Calculated properties

adsorbed TaBr2 + adsorbed H → adsorbed TaBr + adsorbed HBr on Si-terminated TaSi2(10-12) | rev-vdW-DF2 | Ta–Br distance in the transition state, breaking bond: 3.62 Å | bromine-hydrogen distance in the activated complex (bond being formed): 1.56 Å | magnitude of the imaginary frequency at the transition state in the rigid-slab approximation: 49 1/cm | Bader charge on the adsorbate in the transition state (net): 0.36 e | zero-point energy contribution to the forward activation barrier: -0.05 eV